When the polar orthorhombic hafnia-type hafnium oxide (100)–cadmium(0001) interface is calculated with r²SCAN+rVV10, the metal–substrate distance is 2.59 Å.
We ran r²SCAN with HSE06 band edges on crystalline strontium on a-HfSiO₄ (remark: a learned potential made the glass; doubtful) and found that its hole barrier height is 5.213 eV.
We ran r²SCAN on Si(111)/CoSi₂(111) heterointerface of type B with Bi atoms occupying Si sites (1.95×10¹⁴ atoms/cm²) (remark: an idealized interface; this method failed its lab check) and found that its n-type SBH modulation by the interfacial dopant, relative to the undoped contact is -0.28 eV.
We ran r²SCAN with HSE06 band edges on the Nb₃Pt/O-terminated diamond(111) metal-semiconductor junction (remark: this method failed its lab check) and found that its electron barrier height is 3.40 eV and its hole barrier height is 1.90 eV.
When a film of SrTl(110) on Ti₂AlC(0001) is calculated with r²SCAN+rVV10, the W_sep is 2.34 J/m², the minimum interfacial distance is 2.80 Å and the work function difference (SrTl minus Ti₂AlC) is -1.69 eV.
We ran r²SCAN with HSE06 band edges on the dititanium nitride/zinc oxide (0001) metal-semiconductor junction (remark: this method failed its lab check) and found that its electron barrier height is -0.23 eV and its hole barrier height is 2.73 eV.
We ran r²SCAN+rVV10 with HSE06 band edges on hafnium silicate (101) with a zirconium triselenide (001) overlayer and found that its band offset VBM(ZrSe₃) − VBM(HfSiO₄) is 1.09 eV and its band offset CBM(ZrSe₃) − CBM(HfSiO₄) is -5.26 eV.
When the VPd₂/AlGaAs₂(110) metal-semiconductor junction is calculated with r²SCAN, the interface energy per unit area is 0.46 J/m².
When the HfRh₃/Ga₂AsSb(110) metal-semiconductor junction is calculated with r²SCAN, the interface energy per unit area is 0.29 J/m².
We ran r²SCAN with HSE06 band edges on the HfSn/6H-SiC(000-1) metal-semiconductor junction (remark: this method failed its lab check) and found that its electron barrier height is 0.98 eV and its hole barrier height is 1.93 eV.
We ran r²SCAN+rVV10 on the lanthanum oxide (0001)–hafnium(0001) interface (remark: this method failed a lab check: a work of adhesion's change between two substrates) and found that its W_sep is 1.74 J/m², its work of adhesion (limited to the metal's work of cohesion) is 1.74 J/m² and its contact angle (CA) is 101 degrees.
When a germanium/Cd₀.₄₃₇₅Mg₀.₅₆₂₅S₀.₉₃₇₅Se₀.₀₆₂₅ heterostructure, pseudomorphic on Ge(110) is calculated with HSE06 with spin–orbit coupling (remark: this method failed a lab check: barrier for electrons), the band offset CBM(Cd₀.₄₃₇₅Mg₀.₅₆₂₅S₀.₉₃₇₅Se₀.₀₆₂₅) − CBM(Ge) is -0.005 eV.
We ran r²SCAN+rVV10 on a film of Ge₄As₂Te₇(0001) on Ba₄Ta₂O₉(0001) and found that its W_sep is 0.22 J/m², its minimum interfacial distance is 3.49 Å and its interfacial dipole is 0.55 eV.
We ran r²SCAN+rVV10 with HSE06 band edges on an iridium oxide (110) contact to monolayer tungsten disulfide (remark: this method failed a lab check: a barrier's change between two contacts, against spectra) and found that its electron barrier height is 1.519 eV and its hole barrier height is 0.548 eV.
We ran a dielectric-dependent hybrid with spin–orbit coupling on a PbHf₀.₇₅Ti₀.₂₅O₃/PbZr₀.₅Sn₀.₅O₃ heterostructure, pseudomorphic on PbZr₀.₅Sn₀.₅O₃(001) and found that its band offset VBM(PbHf₀.₇₅Ti₀.₂₅O₃) − VBM(PbZr₀.₅Sn₀.₅O₃) is 0.098 eV, its calculated bandgap of PbHf₀.₇₅Ti₀.₂₅O₃ is 3.342 eV and its calculated bandgap of PbZr₀.₅Sn₀.₅O₃ is 3.577 eV.
When Ga₂AsP(100) [zincblende (110)] with a silicon(110) overlayer, lattice match 3 is calculated with r²SCAN+rVV10 with HSE06 band edges (remark: this method missed its lab check), the band offset VBM(Si) − VBM(Ga₂AsP) is 0.00 eV and the band offset CBM(Si) − CBM(Ga₂AsP) is -0.65 eV.
When the lead tungstate (101)–platinum(001) interface is calculated with r²SCAN+rVV10, the metal–substrate distance is 2.14 Å.
When a tin(101) contact to monolayer zirconium diselenide is calculated with r²SCAN+rVV10 with HSE06 band edges (remark: this method failed a lab check: a barrier's change between two contacts, against spectra), the electron barrier height is 0.245 eV and the hole barrier height is 0.798 eV.
When a film of lead selenide (100) on barium calcium tungstate (110) is calculated with r²SCAN+rVV10, the W_sep is 1.02 J/m², the minimum interfacial distance is 2.34 Å and the interfacial dipole is 2.16 eV.
When orthorhombic barium titanate (100) with a Ca₂ZnN₂(001) overlayer is calculated with r²SCAN+rVV10 with HSE06 band edges, the band offset VBM(Ca₂ZnN₂) − VBM(BaTiO₃) is 1.73 eV and the band offset CBM(Ca₂ZnN₂) − CBM(BaTiO₃) is -0.19 eV.
We ran r²SCAN+rVV10 on Os(0001) on W2C(111) (ζ-Fe2N structure) and found that its W_sep is 4.29 J/m², its work of adhesion (limited to the metal's work of cohesion) is 4.29 J/m², its contact angle (CA) is 80 degrees and its metal–substrate distance is 1.82 Å.
When boron impurity on the Si site at an abrupt Si(110)/SiO₂ interface (1.59×10¹⁴ atoms/cm²) is calculated with r²SCAN (remark: a nearly equal site gives another shift; an idealized interface; this method failed its lab check), the interfacial segregation energy (Si bulk reference) is -0.07 eV.
We ran r²SCAN with HSE06 band edges on the HfSn/silicon(001) metal-semiconductor junction (remark: this method failed its lab check) and found that its electron barrier height is 0.34 eV and its hole barrier height is 0.78 eV.
We ran r²SCAN on the La₂Ni₃/indium phosphide (110) metal-semiconductor junction and found that its interface energy per unit area is -1.59 J/m².
We ran r²SCAN+rVV10 with HSE06 band edges on the corundum-type gallium oxide (01−12)–chromium(110) interface and found that its electron barrier height is 0.69 eV.
When a film of niobium-tin(100) on palladium diarsenide (100) is calculated with r²SCAN+rVV10, the W_sep is 2.98 J/m², the minimum interfacial distance is 2.54 Å and the work function difference (Nb₃Sn minus PdAs₂) is -1.48 eV.
When CuZn(110) on MoN(0001) (δ-MoN structure) is calculated with r²SCAN+rVV10, the W_sep is 2.37 J/m², the work of adhesion (limited to the metal's work of cohesion) is 2.37 J/m², the contact angle (CA) is 62 degrees and the metal–substrate distance is 1.41 Å.
When P6/mmm Li3N(11-20) on R-3m Ba3Nb2O8(01-12) is calculated with r²SCAN+rVV10, the W_sep is 1.34 J/m², the minimum interfacial distance is 1.89 Å and the interfacial dipole is 1.06 eV.
We ran r²SCAN+rVV10 on the gallium nitride (11−20)–gallium(010) interface (remark: this method failed its lab check) and found that its W_sep is 1.87 J/m² and its work of adhesion (limited to the metal's work of cohesion) is 1.87 J/m².
We ran r²SCAN+rVV10 with HSE06 band edges on P42/mnm RuO2(100) on Pnma YScO3(100) (remark: this method failed a lab check: a barrier's change between two metals on one substrate) and found that its electron barrier height is 3.79 eV and its hole barrier height is 2.51 eV.
We ran r²SCAN on amorphous Zr0.6Mg0.4O1.6 on Si (remark: a learned potential made the glass; this method failed its lab check) and found that its insulator mass density ρ is 4.557 g/cm³ and its relative permittivity of the insulating film at optical frequencies is 3.911.
We ran r²SCAN+rVV10 on a film of Mo₃Al₂C(100) on RuGe(100) (remark: this method failed a lab check: work of separation) and found that its W_sep is 4.00 J/m².